First-principles data

formula; symmetry; case; functional; remark; result; measured
LiAg2Ge; -; film with its surfaces parallel to the (110) planes, ~9 Å thick, outermost Ag replaced by In; SCAN; -; vacuum work function 3.82 eV; -
ScAlO3; No. 161; -; DFT (PBE); -; "hole conductivity effective mass (directional harmonic mean) 1.095 m_e; polycrystalline shear modulus in the Voigt-Reuss-Hill approximation 98.36 GPa; isotropic Young's modulus in the Voigt–Reuss–Hill (VRH) scheme 249.2 GPa; c11 363.5 GPa; c12 164.0 GPa; c13 89.51 GPa"; ScAlO3 (perovskite, Pnma): shear modulus = 140 GPa (isotropic aggregate)
TaNbRu2; P4/mmm; (110) surface, 8.7 Å film; DFT-LDA; doubtful: it includes the strain energy of another functional's geometry; surface energy per unit area 2.79 J/m²; -
CsKPtCl3Br3; No. 160; (11-20) surface, 15.0 Å slab; DFT (PBEsol); -; CBM depth below vacuum 5.02 eV; -
PtNi5; No. 47; (110) surface, 6.3 Å slab; DFT (PBE); -; "average nearest-neighbor distance ⟨d_NN⟩ 2.483 Å; slab thickness between the outermost nuclei 4.324 Å; shortest nearest-neighbor distance 2.453 Å"; -
GaAl4N5; No. 12; V(Al)⁰ defect (site 2 of 2), 30-atom cell, μ_i = μ_i(pure element); MACE-MPA-0 (machine-learned potential); -; defect formation enthalpy ΔH_f 5.61 eV; -
RuNiSi2; -; (110) film, about 8 Å thick; DFT (PBE); -; vacuum work function 4.70 eV; -
hcp Al; P63/mmc; (10-10) surface, 7.4 Å film; DFT (PBE); -; vacuum work function 4.21 eV; Al (Fm-3m): work function = 4.1 eV (metal in Al-SiO2-Si contact)